CuSiAsO (No. 160) by r2SCAN -> effective mass of electrons 0.28 m0
ZnCd<sub>3</sub>CaTe<sub>5</sub> (No. 160) by LDA -> effective mass of electrons 0.08 m0